DFT results

(110) antifluorite Li2O surface, 13.1 Å thick film; PBE; ionization potential 4.88 eV
GaAlN2, (100) film, ~10 Å slab cut parallel to {11-20} of the hexagonal parent structure, with Sc occupying the outermost Al sites; PBEsol; ionization potential 4.32 eV
(010) CdSb-type ZnSb surface, 11.7 Å thick film; PBE; ionization potential 4.40 eV
(100) MgZn5O6 surface (space group C2), 4.8 Å thick film; PBEsol; ionization potential 6.01 eV